First-principles data

Q: What does r2SCAN+rVV10 give for a nonpolar o-phase (Pbcn) HfO2 (011) film with 8 layers of metal ions and vacuum on both sides (indexing cell 4.9 Å × 5.7 Å × 5.2 Å, H2O uptake of 3 per 38 Å² per side) (remark: not checked against measurements)?
A: The surface stress σs parallel to the 4.90 Å side of the cell (+ tensile, − compressive) is 1.07 N/m, the surface stress τ transverse to the 4.90 Å unit-cell edge (τ > 0 tensile) is 0.61 N/m and the magnitude of the surface stress fxy (x along the 4.90 Å cell edge) is 0.00 N/m.